Calculated properties

According to scalar-relativistic LDA, the Sc–Br pair (neutral atoms, isolated) (lowest electronic state found, relative to the separate atoms) (remark: not checked against measurements) has a V(r = 1.2 Å) of 51.91 eV, a V(r = 1.3 Å) of 33.83 eV, a V(r = 1.4 Å) of 20.99 eV, a V(r = 1.5 Å) of 12.22 eV, a V(r = 1.6 Å) of 6.185 eV and a V(r = 1.8 Å) of -0.747 eV. According to scalar-relativistic CCSD(T), the O–Y pair (neutral atoms, isolated) (lowest electronic state found, relative to the separate atoms) (remark: not checked against measurements) has a V(r = 0.7 Å) of 221.3 eV, a V(r = 0.8 Å) of 126.1 eV, a V(r = 0.9 Å) of 70.70 eV, a V(r = 1 Å) of 38.95 eV, a V(r = 1.1 Å) of 20.46 eV and a V(r = 1.2 Å) of 9.354 eV. At the scalar-relativistic PBE0 level, the N–Pt pair (neutral atoms, isolated) (lowest electronic state found, relative to the separate atoms) (remark: not checked against measurements) shows a V(r = 0.2 Å) of 8552.5 eV, a V(r = 0.25 Å) of 5270.6 eV, a V(r = 0.3 Å) of 3433.9 eV, a V(r = 0.35 Å) of 2302.1 eV, a V(r = 0.4 Å) of 1594.3 eV and a V(r = 0.45 Å) of 1138.6 eV. At the scalar-relativistic CCSD(T) level, the Ca–Sc pair (neutral atoms, isolated) (lowest electronic state found, relative to the separate atoms) (remark: not checked against measurements) shows a V(r = 0.25 Å) of 5194.5 eV, a V(r = 0.3 Å) of 3419.1 eV, a V(r = 0.35 Å) of 2343.9 eV, a V(r = 0.4 Å) of 1657.9 eV, a V(r = 0.45 Å) of 1204.0 eV and a V(r = 0.5 Å) of 900.0 eV. At the scalar-relativistic LDA level, the Cl–Ge pair (neutral atoms, isolated) (lowest electronic state found, relative to the separate atoms) (remark: not checked against measurements) shows a V(r = 1.8 Å) of -3.329 eV and a V(r = 2 Å) of -4.714 eV. According to scalar-relativistic CCSD(T), the Xe–Pb pair (neutral atoms, isolated) (lowest electronic state found, relative to the separate atoms) (remark: not checked against measurements; lacks spin-orbit coupling, which matters here) has a V(r = 1.2 Å) of 172.3 eV, a V(r = 1.3 Å) of 117.1 eV, a V(r = 1.4 Å) of 81.09 eV, a V(r = 1.5 Å) of 56.92 eV, a V(r = 1.6 Å) of 40.32 eV and a V(r = 1.8 Å) of 20.51 eV. At the scalar-relativistic ωB97M-V level, the B–Mn pair (neutral atoms, isolated) (lowest electronic state found, relative to the separate atoms) (remark: not checked against measurements) shows a V(r = 0.1 Å) of 9060.0 eV, a V(r = 0.125 Å) of 6343.1 eV, a V(r = 0.15 Å) of 4654.5 eV, a V(r = 0.2 Å) of 2704.8 eV, a V(r = 0.25 Å) of 1675.1 eV and a V(r = 0.3 Å) of 1094.3 eV. At the scalar-relativistic CCSD(T) level, the Na–Sn pair (neutral atoms, isolated) (lowest electronic state found, relative to the separate atoms) (remark: not checked against measurements) shows a V(r = 0.6 Å) of 608.7 eV, a V(r = 0.7 Å) of 373.1 eV, a V(r = 0.8 Å) of 241.0 eV, a V(r = 0.9 Å) of 155.0 eV, a V(r = 1 Å) of 97.71 eV and a V(r = 1.1 Å) of 62.13 eV. According to scalar-relativistic MP2, the F–Mg pair (neutral atoms, isolated) (lowest electronic state found, relative to the separate atoms) (remark: not checked against measurements) has a V(r = 0.4 Å) of 540.8 eV, a V(r = 0.45 Å) of 388.5 eV, a V(r = 0.5 Å) of 285.7 eV, a V(r = 0.6 Å) of 166.3 eV, a V(r = 0.7 Å) of 106.8 eV and a V(r = 0.8 Å) of 73.46 eV. At the scalar-relativistic LDA level, the Ni–Ru pair (neutral atoms, isolated) (lowest electronic state found, relative to the separate atoms) (remark: not checked against measurements) shows a V(r = 0.7 Å) of 545.7 eV, a V(r = 0.8 Å) of 308.2 eV, a V(r = 0.9 Å) of 180.6 eV, a V(r = 1 Å) of 107.2 eV, a V(r = 1.1 Å) of 63.16 eV and a V(r = 1.2 Å) of 36.24 eV. According to scalar-relativistic MP2, a system of two uncharged Re atoms in free space (lowest electronic state found, relative to the separate atoms) (remark: not checked against measurements; lacks spin-orbit coupling, which matters here; less sure, as one determinant describes the pair poorly) has a V(r = 1.2 Å) of 99.30 eV. At the scalar-relativistic PBE0 level, the Na–Cs pair (neutral atoms, isolated) (lowest electronic state found, relative to the separate atoms) (remark: not checked against measurements) shows a V(r = 0.6 Å) of 682.8 eV, a V(r = 0.7 Å) of 423.4 eV, a V(r = 0.8 Å) of 262.7 eV, a V(r = 0.9 Å) of 166.3 eV, a V(r = 1 Å) of 109.2 eV and a V(r = 1.1 Å) of 74.67 eV.